r2SCAN gives Ta substituting for Nb in NbCrN in P4/nmm (1 in 8) a N(E) within ~0.4 eV of E_F of 0.365 states/eV per atom.

PBEsol predicts that U₄Ir₄TlIn in P4/m has a N(E) within ~0.4 eV of E_F of 2.201 states/eV per atom, a spin polarisation of the electronic states near the Fermi level of 29.44 %, a largest local magnetic moment (spin contribution) of 0.584 μB and a mixing energy relative to U₂Ir₂In and U₂Ir₂Tl in the P4/mbm structure of -0.296 meV atom⁻¹.

LDA gives SrRu₂GeP in I4mm a N(E) within ~0.4 eV of E_F of 0.451 states/eV per atom.

r2SCAN predicts that a neutral Te vacancy (site 2 of 2) in NbWSe3Te in P3m1 (48-atom cell) (remark: doubtful: the cells may differ in a second way, such as a distortion that only some of them made, so their differences needn't come from the stated change) has a N(E) within ~0.4 eV of E_F of 0.410 states/eV per atom.

optB88-vdW predicts that Sb on the Nb site (Sb_Nb) (site 1 of 2) in a sheet of Nb₂Se₃ (1 in 14) (remark: doubtful: the average over energy may be far from the value at the Fermi level itself, and can even change the other way) has a N(E) within ~0.4 eV of E_F of 0.456 states/eV per atom.

HSE06 gives Ga substituting for B in Pt3B2 in R-3c (1 in 16) a N(E) within ~0.4 eV of E_F of 0.118 states/eV per atom.

LDA predicts that Zr₄BTe₄ in C2/m has a N(E) within ~0.4 eV of E_F of 0.378 states/eV per atom.

mBEEF predicts that Al on the As site (Al_As) (site 2 of 2) in Sc₈As₃Se₄ in C2/m (1 in 6) has a N(E) within ~0.4 eV of E_F of 0.463 states/eV per atom.

PBEsol gives Zn substituting for Al (site 1 of 2) in MgFeRh4Al2 in P4/mmm (1 in 8) a N(E) within ~0.4 eV of E_F of 0.356 states/eV per atom, a spin polarisation of the electronic states near the Fermi level of 11.17 %, a net spin magnetic moment per cell of 16.95 μB and a largest local magnetic moment (spin contribution) of 3.191 μB.

r2SCAN predicts that a neutral O vacancy (V_O) in fluorite americium dioxide (24-atom cell) (remark: doubtful) has a N(E) within ~0.4 eV of E_F of 0.676 states/eV per atom and a spin polarisation of the electronic states near the Fermi level of 100 %.

PBEsol gives a neutral C-on-N antisite defect (C_N) (site 2 of 3) in Hf₂Zr₄CN₅ in Pmmm (48-atom cell) a N(E) within ~0.4 eV of E_F of 0.297 states/eV per atom.

PBEsol gives Cu on the Rh site (Cu_Rh) in YbRh₂Si₂ (ytterbium rhodium silicide) in I4/mmm (1 in 10) (remark: doubtful) a N(E) within ~0.4 eV of E_F of 2.273 states/eV per atom.

HSEsol gives rock-salt zirconium nitride a N(E) within ~0.4 eV of E_F of 0.268 states/eV per atom.

revTPSS predicts that MoPd₈ in I4/mmm has a N(E) within ~0.4 eV of E_F of 0.959 states/eV per atom.

SCAN+rVV10 predicts that Ru on the Co site (Ru_Co) (14-fold site) in UCo₅Si₃ in P4/mmm (5% Ru) has a N(E) within ~0.4 eV of E_F of 0.959 states/eV per atom, a spin polarisation of the electronic states near the Fermi level of 53.63 %, a net spin magnetic moment per cell of 28.63 μB and a largest local magnetic moment (spin contribution) of 2.059 μB.

HSE06 gives In on the Zn site (In_Zn) in ZnNi₂Se₄ in I4₁/amd (1 in 4) a N(E) within ~0.4 eV of E_F of 0.527 states/eV per atom.

r2SCAN gives a neutral Sn vacancy (V_Sn) (next to 6 Mg and 6 Sn) in MgSn₂ in R32 (24-atom cell) (remark: doubtful) a N(E) within ~0.4 eV of E_F of 0.464 states/eV per atom.

optB88-vdW predicts that TiHf₂TaSe₈ in P2/m has a N(E) within ~0.4 eV of E_F of 0.367 states/eV per atom.

BEEF-vdW predicts that a neutral Pd vacancy in Ba4Pd3 in I-43d (28-atom cell) has a N(E) within ~0.4 eV of E_F of 0.602 states/eV per atom.

r2SCAN predicts that a neutral Al vacancy (V_Al) (next to 4 Al, 4 Cu and 4 Pt) in Pt₃Cu₂Al₃ in P4mm (32-atom cell) has a N(E) within ~0.4 eV of E_F of 0.365 states/eV per atom.

rVV10 predicts that ZrPdAs in P31m (remark: doubtful: the average over energy may be far from the value at the Fermi level itself, and can even change the other way) has a N(E) within ~0.4 eV of E_F of 0.595 states/eV per atom.

LDA gives Ni on the Zn site (Ni_Zn) in HfZn₃Ga₃ in R3̄m (16.7% Ni) a N(E) within ~0.4 eV of E_F of 0.473 states/eV per atom.

SG4 predicts that Ag₃SiTe₄ in Pmn2₁ has a N(E) within ~0.4 eV of E_F of 0.529 states/eV per atom.

vdW-DF2 gives a neutral B interstitial defect (Bᵢ) in W₃MoN₄ in Pmn2₁ (32-atom cell) a N(E) within ~0.4 eV of E_F of 0.421 states/eV per atom.